Computed values

Formula  Space group  System  Theory  Remark  Result
Cu<sub>2</sub>AuSn  Cmmm  lattice fixed to that of Cu<sub>2</sub>InSn  r²SCAN  -  average nearest-neighbor distance 2.890 angstrom; ⟨d⟩ from the Au site to its 12 NNs 2.927 angstrom
NbMo<sub>2</sub>Pt<sub>2</sub>Ga<sub>6</sub>  Cm  lattice fixed to that of NbMo<sub>2</sub>Pt<sub>2</sub>Al<sub>6</sub>  r²SCAN  -  average nearest-neighbor distance 2.564 angstrom; ⟨d⟩ from the Ga site to its 12 NNs 2.806 angstrom
WMoRuNi  Pmm2  +1.6% axial strain along [010] at fixed cross-section  r²SCAN  -  average nearest-neighbor distance 2.663 angstrom; minimum first-shell coordination distance d<sub>min</sub> of W 2.692 angstrom; maximum first-shell W–neighbour separation r<sub>max</sub> 2.757 angstrom
Co<sub>2</sub>NiAl<sub>5</sub>  I4mm  +2.4% axial strain along [100] at fixed cross-section  r²SCAN  -  average nearest-neighbor distance 2.481 angstrom; minimum first-shell coordination distance d<sub>min</sub> of Co 2.444 angstrom; maximum first-shell Co–neighbour separation r<sub>max</sub> 3.112 angstrom
InYAl<sub>2</sub>N<sub>4</sub>  P3m1  (0001)-plane biaxial strain: +3%, cell clamped out of plane  PBEsol  -  average nearest-neighbor distance 2.013 angstrom; minimum first-shell coordination distance d<sub>min</sub> of Y 2.166 angstrom; maximum first-shell Y–neighbour separation r<sub>max</sub> 2.324 angstrom
PtLi<sub>7</sub>  Fm-3m  (001) in-plane biaxial strain of +3%  r²SCAN  doubtful  average nearest-neighbor distance 2.768 angstrom; minimum first-shell coordination distance d<sub>min</sub> of Li 2.768 angstrom
HfW2VO8  C222  on the lattice of HfTi2VO8  r²SCAN  -  average nearest-neighbor distance 1.944 angstrom; ⟨d⟩ from the W site to its 6 NNs 1.944 angstrom
SnSi<sub>4</sub>Ge<sub>5</sub>  Imm2  strained +2.25% in shear between [100] and [001]  r²SCAN  -  average nearest-neighbor distance 2.423 angstrom; minimum first-shell coordination distance d<sub>min</sub> of Sn 2.539 angstrom; maximum first-shell Sn–neighbour separation r<sub>max</sub> 2.564 angstrom
WO<sub>3</sub>  Pm-3m  strained +1.5% in shear between [110] and [001]  HSE06  -  average nearest-neighbor distance 1.895 angstrom; minimum first-shell coordination distance d<sub>min</sub> of O 1.895 angstrom; maximum first-shell O–neighbour separation r<sub>max</sub> 1.895 angstrom
Rb<sub>2</sub>GeClBr<sub>3</sub>  Immm  lattice fixed to that of Cs<sub>2</sub>GeClBr<sub>3</sub>  r²SCAN  -  average nearest-neighbor distance 3.003 angstrom; ⟨d⟩ from the Rb site to its 9 NNs 3.747 angstrom
MgSn3PbSe5  Cm  +1% uniaxial strain along [001], other dimensions held  HSE06  -  average nearest-neighbor distance 2.829 angstrom; minimum first-shell coordination distance d<sub>min</sub> of Mg 2.742 angstrom; maximum first-shell Mg–neighbour separation r<sub>max</sub> 2.892 angstrom
Au2Ag6Bi  Immm  +1.5% shear strain between [100] and [001]  r²SCAN  -  average nearest-neighbor distance 2.849 angstrom; minimum first-shell coordination distance d<sub>min</sub> of Au 2.902 angstrom; maximum first-shell Au–neighbour separation r<sub>max</sub> 3.093 angstrom
InAl5P3Sb3  P3m1  +1.6% biaxial strain in the (0001) plane, other dimensions held  r²SCAN  -  average nearest-neighbor distance 2.510 angstrom; minimum first-shell coordination distance d<sub>min</sub> of In 2.566 angstrom; maximum first-shell In–neighbour separation r<sub>max</sub> 2.727 angstrom
V<sub>5</sub>Ni  P6<sub>3</sub>/mmc  lattice fixed to that of Ta<sub>5</sub>Ni  PBEsol  -  average nearest-neighbor distance 2.679 angstrom; average distance from the V site to the atoms in its nearest-neighbour shell 2.967 angstrom
NaAu<sub>3</sub>ZrTe<sub>4</sub>  P-42m  (100)-plane biaxial strain: -3.6%, cell clamped out of plane  HSE06  -  average nearest-neighbor distance 2.739 angstrom; minimum first-shell coordination distance d<sub>min</sub> of Zr 2.785 angstrom; maximum first-shell Zr–neighbour separation r<sub>max</sub> 3.120 angstrom
V<sub>2</sub>Se  P4/nmm  +2.4% axial strain along [001] at fixed cross-section  r²SCAN+D3(BJ)  -  average nearest-neighbor distance 2.541 angstrom; minimum first-shell coordination distance d<sub>min</sub> of Se 2.509 angstrom; maximum first-shell Se–neighbour separation r<sub>max</sub> 2.633 angstrom
MnPt<sub>7</sub>  Cmmm  (001)-plane biaxial strain: +1.5%, cell clamped out of plane  PBEsol  -  average nearest-neighbor distance 2.744 angstrom; minimum first-shell coordination distance d<sub>min</sub> of Pt 2.734 angstrom; maximum first-shell Pt–neighbour separation r<sub>max</sub> 2.889 angstrom
Ba<sub>2</sub>SrFe<sub>3</sub>O<sub>9</sub>  P-3m1  strained +2.25% in shear between [11-20] and [1-100]  r²SCAN  -  average nearest-neighbor distance 2.063 angstrom
La4NiAg2Ga  R-3m  on the lattice of La4AuAg2Ga  r²SCAN  -  average nearest-neighbor distance 3.185 angstrom; ⟨d⟩ from the Ni site to its 8 NNs 3.204 angstrom
Ba2SrY3Ag3Al3  Imm2  on the lattice of Ba2SrY3Ag3In3  r²SCAN  -  average nearest-neighbor distance 3.276 angstrom; ⟨d⟩ from the Al site to its 14 NNs 3.605 angstrom
Cd<sub>3</sub>Zn<sub>3</sub>Se<sub>5</sub>Te  P3m1  (0001)-plane biaxial strain: +1.6%, cell clamped out of plane  HSE06  -  average nearest-neighbor distance 2.565 angstrom; minimum first-shell coordination distance d<sub>min</sub> of Se 2.481 angstrom; maximum first-shell Se–neighbour separation r<sub>max</sub> 2.679 angstrom
Ti<sub>4</sub>RuAlC<sub>2</sub>  P-6m2  lattice fixed to that of Zr<sub>4</sub>RuAlC<sub>2</sub>  r²SCAN  -  average nearest-neighbor distance 2.420 angstrom; ⟨d⟩ from the Ti site to its 3 NNs 2.233 angstrom
tetragonal Fe2SmC2  I4/mmm  +3% equibiaxial strain in (100), other strain components zero  PBEsol  -  average nearest-neighbor distance 2.117 angstrom; minimum first-shell coordination distance d<sub>min</sub> of Fe 1.894 angstrom; maximum first-shell Fe–neighbour separation r<sub>max</sub> 1.929 angstrom
VTi<sub>5</sub>C<sub>6</sub>  C2/m  (100)-plane biaxial strain: +1.5%, cell clamped out of plane  r²SCAN  -  average nearest-neighbor distance 2.154 angstrom; minimum first-shell coordination distance d<sub>min</sub> of C 2.141 angstrom; maximum first-shell C–neighbour separation r<sub>max</sub> 2.200 angstrom
CrB  Cmcm  strained +4.5% in shear between [001] and [010]  r²SCAN  -  average nearest-neighbor distance 1.939 angstrom; minimum first-shell coordination distance d<sub>min</sub> of B 1.747 angstrom; maximum first-shell B–neighbour separation r<sub>max</sub> 1.796 angstrom
VBr3  -  sheet, on the lattice of VCl3  r²SCAN  -  average nearest-neighbor distance 2.508 angstrom; separation of the outermost nuclei along the surface normal 3.016 angstrom; ⟨d⟩ from the Br site to its 2 NNs 2.508 angstrom
Ti<sub>3</sub>Ni<sub>2</sub>Ga<sub>3</sub>  P-62m  lattice fixed to that of Ti<sub>3</sub>Ru<sub>2</sub>Ga<sub>3</sub>  r²SCAN  -  average nearest-neighbor distance 2.612 angstrom; ⟨d⟩ from the Ni site to its 11 NNs 2.687 angstrom
FeGa<sub>6</sub>Ge<sub>2</sub>  P-62m  lattice fixed to that of FeAl<sub>6</sub>Ge<sub>2</sub>  PBEsol  -  average nearest-neighbor distance 2.479 angstrom; average distance from the Ga site to the atoms in its nearest-neighbour shell 2.682 angstrom
RbCuF<sub>6</sub>  R-3  lattice fixed to that of RbAuF<sub>6</sub>  HSE06  -  average nearest-neighbor distance 1.933 angstrom; ⟨d⟩ from the Cu site to its 6 NNs 1.765 angstrom
C2H6Hg  P21/c  on the lattice of C2H6Zn  HSE06+D3  -  average nearest-neighbor distance 1.201 angstrom; ⟨d⟩ from the Hg site to its 2 NNs 2.097 angstrom
Ag2CuAl5  Cmmm  -2.25% biaxial strain in the (010) plane, other dimensions held  r²SCAN  -  average nearest-neighbor distance 2.694 angstrom; minimum first-shell coordination distance d<sub>min</sub> of Al 2.679 angstrom; maximum first-shell Al–neighbour separation r<sub>max</sub> 2.849 angstrom
orthorhombic Ba4AsCl5  Immm  fixed Ba4AsBr5 cell  PBEsol  -  average nearest-neighbor distance 3.163 angstrom; average distance from the Cl site to the atoms in its nearest-neighbour shell 3.404 angstrom